Calculated properties

When the reaction Ru(EtCp)2* + H* → Ru(EtCp)* + EtCpH* on Ru(10-11) (EtCpH: 1-ethylcyclopentadiene) is calculated with harmonic transition-state theory on optB88-vdW//rev-vdW-DF2 (remark: the same calculation in rev-vdW-DF2 missed its lab check on barriers; the path may rise further; only an estimate, as no saddle converged), the common logarithm of the rate constant of the forward reaction in s⁻¹ per site, at 200 °C and unit coverages is -2.7, the common logarithm of the rate constant of the forward reaction in s⁻¹ per site, at 300 °C and unit coverages is 0.1, the common logarithm of the rate constant of the forward reaction in s⁻¹ per site, at 400 °C and unit coverages is 2.0 and the log10 of the reverse rate coefficient in s⁻¹ per surface site at 300 °C, for unit coverages of the reacting species is -19.5. When the reaction Ir(C2H4)2(Cp)* → Ir(cyclo[CCHCHCHCH])(C2H4)2* + H* on Ir(111) precovered with 3.7 NH per nm² (1.61 nm² cell) is calculated with harmonic transition-state theory on r²SCAN+rVV10//rev-vdW-DF2 (remark: the same calculation in rev-vdW-DF2 missed its lab check on clean surfaces' barriers; the layer has a lower arrangement that the search missed; the layer rearranges into a lower form than its reference; the search may have missed a lower arrangement of the layer; may be too fast, as any rise to the separated fragments isn't counted), the base-10 logarithm of the forward reaction rate constant in s⁻¹ at 200 °C is 11.6, the base-10 logarithm of the forward reaction rate constant in s⁻¹ at 300 °C is 11.8 and the base-10 logarithm of the forward reaction rate constant in s⁻¹ at 400 °C is 11.9. When the elementary step C2H5* + * → CH3CH* + H* on Rh(100) is calculated with harmonic transition-state theory on rev-vdW-DF2 (remark: this method missed its lab check on barriers), the base-10 logarithm of the forward reaction rate constant in s⁻¹ at 200 °C is 11.1, the base-10 logarithm of the forward reaction rate constant in s⁻¹ at 300 °C is 11.5, the base-10 logarithm of the forward reaction rate constant in s⁻¹ at 400 °C is 11.7 and the log10 of the reverse rate coefficient in s⁻¹ per surface site at 300 °C, for unit coverages of the reacting species is 7.4. When the reaction of adsorbed CH3OH with adsorbed Cl to give adsorbed CH3O and adsorbed HCl on Mo(321) pre-covered with 7.2 Cl atoms per nm² (1.11 nm² cell) is calculated with harmonic transition-state theory on RPBE//rev-vdW-DF2 (remark: the barrier may be too high, as the path starts above the reactants' lowest state), the common logarithm of the rate constant of the forward reaction in s⁻¹ per site, at 200 °C and unit coverages is 0.6, the common logarithm of the rate constant of the forward reaction in s⁻¹ per site, at 300 °C and unit coverages is 2.7, the common logarithm of the rate constant of the forward reaction in s⁻¹ per site, at 400 °C and unit coverages is 4.1 and the log10 of the reverse rate coefficient in s⁻¹ per surface site at 300 °C, for unit coverages of the reacting species is 5.4.